Calculated properties

crystal	space group	system	functional	remark	result
GaAl2As3	Imm2	-	PBEsol	-	hole effective mass (harmonic mean over directions) 0.183 m0
Li2TaAsO6	P4/m	-	PBE	doubtful	hole effective mass (harmonic mean over directions) 1.855 m0
Ca2ScTaO6	Pmm2	-	LDA	doubtful	hole effective mass (harmonic mean over directions) 1.443 m0
KLaTi2O6	Amm2	-	PBE	doubtful	hole effective mass (harmonic mean over directions) 1.281 m0
Ba2ZrTiO6	#123	+4.5% uniaxial deformation along [001]	PBEsol	doubtful	hole effective mass (harmonic mean over directions) 1.334 m0
Ge3Si3N8	#5	+2.4% biaxial strain in (010), no Poisson relaxation	PBE	doubtful	hole effective mass (harmonic mean over directions) 1.429 m0
CuHFCl	#160	(0001) biaxial strain, ε = +2%	PBE+D3(BJ)	doubtful	hole effective mass (harmonic mean over directions) 0.876 m0
WMoSSe3	#8	-	GFN1-xTB (tight binding)	-	hole effective mass (harmonic mean over directions) 1.407 m0
Ga4Al3As7	#8	-	LDA	-	hole effective mass (harmonic mean over directions) 0.147 m0
tetragonal In2S3	-	-1.5% biaxial strain in (001), no Poisson relaxation	LDA	-	hole effective mass (harmonic mean over directions) 1.065 m0; strain-induced change in total energy 4.492 meV atom⁻¹; mean in-plane stress σ∥ (positive = tensile) -2.040 GPa
GeSiO4	#5	at a pressure of 4 GPa	r2SCAN+rVV10	doubtful	hole effective mass (harmonic mean over directions) 3.394 m0
LaTaO4	#115	at the lattice parameters of LuTaO4	PBEsol	-	hole effective mass (harmonic mean over directions) 1.052 m0